Crystal & Case & Method & Remark & Result \\
\hline
amorphous TiO2 with 4.1 OH per nm² & reaction O-H* + TiCl4 → O-TiCl3* + HCl, 1.46 nm² cell, gas at 10 Pa & transition-state theory on rev-vdW-DF2//r2SCAN+rVV10 & this method missed its lab check on sticking probabilities; a higher saddle may lie on the way; one patch of a glass that a learned potential made; the adsorbed molecule has a nearly broken bond & Arrhenius activation energy of the reaction from the adsorbed state at 250 °C 0.29 eV; log10 of the surface reaction rate constant relative to the adsorbed state, k in s⁻¹, T = 250 °C 10.3 \\
hydroxylated monoclinic ZrO2(-111) surface (4.5 bridging OH/nm²) & surface Zr atom (bonded to 6 O, and to F of the adsorbate; 1.7 Å below the adsorbate-free surface's top heavy atom; one of 3 alike) beside reacted NF3 (split into NO (with O from the slab, with no bond to the surface) and 3 × F (on Zr)), coverage 0.75 per nm² & r2SCAN on r2SCAN+rVV10 geometries & other products may be lower & Bader charge on Zr in the ground state 2.69 e; Zr Bader charge (core-hole state, incl. hole charge) 2.76 e; CLS_max − CLS_min for Zr 3d5/2 over like atoms (initial state) 0.07 eV \\
3C-SiC (F-43m) with In on 0.926% of the C sites (4.5×10²⁰ cm⁻³) & periodic array of neutral dopants, at the undoped r2SCAN lattice, no spin-orbit coupling & TASK on r2SCAN geometries & not checked against measurements & M_rms·V_cell for dopant scattering of holes (q = 0.48 Å⁻¹, states 0.05 eV from E_v) 79 eV Å³ \\
clean ZrN(100) surface with an adsorbed Al_5 cluster & unreacted with the surface & r2SCAN+rVV10 & this method missed its lab check & energy of the heaped or upright form less the flat-lying form 0.59 eV \\